Computed values

Task: estimate the HSE12 result for BRu₃Ta [Pm3̄m, no. 221].
Answer: density of states within about 0.4 eV of the Fermi level 0.175 states/eV per atom

Q: What does r²SCAN give for Ga12Al4AsN13P2 [P3m1] (far pair) (remark: doubtful: the reference from which the result counts may be unsound)?
A: The interaction energy of the pair (negative for attraction) is -1.487 eV.

Q: What does r2SCAN+D3(BJ) give for a (100)-oriented barium zinc oxide surface [Pna2₁, no. 33] (9.5-Å-thick slab)?
A: The ionization potential is 2.62 eV.

Q: What does SevenNet-0 (machine-learned potential) give for Te substituting for Br in Cs2NiBrCl5 [I4mm] (1 in 4)?
A: The substitution energy is -3.07 eV.